Formula & Symmetry & System & Functional & Remark & Result \\
\hline
In7AlP2Sb6 & Pm & Mg substituting for In (site 3 of 7), 1 in 14 & AM05 & - & calculated energy gap between occupied and unoccupied states 0.000 eV \\
Pt2Au & #139 & (110) surface, 4.0 Å film & HSEsol & - & average DOS within approximately ±0.2 eV of the Fermi level 0.970 states/eV per atom \\
Ba2AlTe4 & P21/m & neutral Ba vacancy (8-fold site), 28-atom cell & vdW-DF3-opt2 & doubtful: the cells may differ in a second way, such as a distortion that only some of them made, so their differences needn't come from the stated change & average DOS within approximately ±0.4 eV of the Fermi level 0.587 states/eV per atom \\
Hf4Zr3N8 & C2/m & Sc substituting for Zr (site 2 of 2), 1 in 6 & PET-MAD-S 1.6 (machine-learned potential) & - & ΔE_sub -0.5 eV \\
MgRhNiIn & #216 & neutral magnesium vacancy (VMg), 32-atom cell, from the pure elements & MACE-MPA-0 (machine-learned potential) & - & ΔEf 2.4 eV \\
Ag10Te4SeS & #5 & - & OFR2 & - & average DOS within approximately ±0.4 eV of the Fermi level 0.390 states/eV per atom \\
Ga2Al3P5 & R3m & - & r²SCAN & - & calculated VBM–CBM gap 1.8 eV \\
PdAgF4 & #14 & neutral palladium self-interstitial (Pd_i), 24-atom cell, from the pure elements & r2SCAN+SOC & doubtful: it includes the strain energy of another functional's geometry & ΔEf 1.2 eV \\